DFT results

Crystal	Space group	Case	Method	Remark	Relaxed work of separation W_sep (both surfaces combined) [J/m^2]
copper	No. 225	cleavage along a (111) plane doped with V at Cu sites, 1 V per 4 primitive in-plane unit cells (planar density 4.52 × 10¹⁴ cm⁻²), electrically neutral cell, fracture plane between layers initially 2.06 Å apart	PBEsol on rescaled r²SCAN geometries	not checked against measurements	3.41
Co	P63/mmc	cleavage through a sheet of Cu on Co sites in the (0001) plane, 4.78 Cu per nm² or 1 per 4 primitive cells of the plane, neutral cell, cut between atomic planes 1.98 Å apart	r²SCAN+rVV10 on rescaled PBEsol geometries	not checked against measurements	4.86
Al	Fm-3m	cleavage through a sheet of Ti on Al sites in the (111) plane, 3.63 Ti per nm² or 1 per 4 primitive cells of the plane, neutral cell, cut between atomic planes 2.30 Å apart	PBEsol on rescaled r²SCAN geometries	not checked against measurements; may be of another magnetic state	2.19